First-principles data

Task: estimate the AM05 result for the ilmenite CdSnO3 (11-20) surface (11.0 Å thick layer).
Answer: IP 6.72 eV

Q: What does DFT-PBEsol give for a Bi-for-Sn substitution (BiSn) in rhombohedral SnCSi6 (space group #160) (site fraction 1/4)?
A: The substitutional energy is 0.85 eV.

Q: What does DFT-PBEsol give for the tetragonal TaNb2C3 (001) surface (space group #139) (20.2 Å thick layer) (remark: doubtful: it includes the strain energy of another functional's geometry)?
A: The E_surf is 1.77 J/m2.

Q: What does revPBE give for a neutral missing In atom (VIn) in tetragonal ordered InAs0.5P0.5 (space group #115) (32 atoms/cell) (remark: doubtful: the moment doesn't fit the electron count, so bands are partly filled on this k-mesh)?
A: The net magnetic moment of the simulation cell (spin only) is 0.854 μ_B and the largest local magnetic moment (spin contribution) is 0.140 μ_B.

Task: estimate the rigid-ion Morse (force field) result for monoclinic Li2ZrO3 (space group C2/c).
Answer: volume 10.1 Å³ per atom

Q: What does PBE+D3(BJ) give for a two-dimensional (2D) nanosheet of monoclinic As2Sb2Se3Te3 (space group #8) (2-layer-thick film)?
A: The average nearest-neighbor distance is 2.656 Å, the vertical distance between the top and bottom atoms is 9.380 Å and the mean spacing of neighbouring layers is 5.907 Å.

Q: What does DFT-PBE give for a neutral Cu interstitial in WO3 (space group P4/nmm) (32-atom cell, O-rich) (remark: doubtful: it includes the strain energy of another functional's geometry)?
A: The formation energy is 1.57 eV.

Q: What does PW91 give for orthorhombic ordered Hf0.25Ti0.75Si2 (space group #21)?
A: The D(E) averaged from about 0.4 eV below to about 0.4 eV above EF is 0.343 states/eV per atom.

Q: What does PBE+D3(BJ) give for a two-dimensional (2D) nanosheet of monoclinic InSbTe3 (space group #12) (1-layer-thick film) (remark: doubtful)?
A: The D(E) averaged from about 0.2 eV below to about 0.2 eV above EF is 0.069 states/eV per atom.

Task: estimate the DFT-PBEsol result for tetragonal Zn4TeSe2S (space group #111).
Answer: polycrystalline longitudinal sound velocity 4.397 km/s, aggregate shear-wave velocity VS 2.326 km/s and Debye temperature from elastic wave velocities 272.6 K

Q: What does DFT-HSE06 give for a two-dimensional (2D) nanosheet of monoclinic ordered Mg0.5Cd0.5Cl2 (space group #12) (3-layer-thick film)?
A: The calculated energy gap is 5.46 eV.

Q: What does DFT-PBE give for rhombohedral InGaAl2O6 (space group #146)?
A: The aggregate shear-wave velocity VS is 4.271 km/s and the Debye temperature from elastic wave velocities is 657.0 K.